According to GGA-PBEsol, hexagonal TiVGa (P6<sub>3</sub>/mmc) has a computed bandgap energy of 0.00 eV.
At the PBEsol+DMFT at 600 K with a fixed double counting level, CoRuSi2 (P21) (double counting: fixed, bands: pbesol, kelvin: 600) shows a DMFT magnetic-ion character of the band-edge states (lesser of the two edge values, 0 if there is no gap or a broad band defines it) of 0.00 %.
At the r2SCAN+rVV10 level, TiSbTe4 (P4/mcc) shows a total magnetic moment per atom of 0.00 Bohr magnetons per atom.
At the HSE level, monoclinic CaV<sub>2</sub>TcO<sub>8</sub> (C2/m) shows a total magnetic moment per atom of 0.00 Bohr magnetons per atom.
At the r²SCAN level, cubic CoNi<sub>6</sub>Pd (Fm-3m) shows an E<sub>form</sub> of 0.03 eV per atom.
According to G0W0@HSE06, monoclinic NaNiCoVO<sub>6</sub> (C2) (start: HSE06) has a HSE06+G0W0 band gap of 2.57 eV, a smallest same-spin direct gap from G0W0 on top of HSE06 of 2.82 eV, an exchange splitting of the conduction band minimum from G0W0 on top of HSE06 of 1.94 eV and a valence band edge spin splitting (HSE06+G0W0) of 0.25 eV.
At the r²SCAN level, cubic TaRe<sub>2</sub>Si (Fm-3m) shows a total magnetic moment per atom of 0.00 Bohr magnetons per atom.
At the r²SCAN level, rhombohedral Ca<sub>2</sub>Mg<sub>3</sub>CdNiS<sub>7</sub> (R-3m) shows an E<sub>form</sub> of -1.53 eV per atom.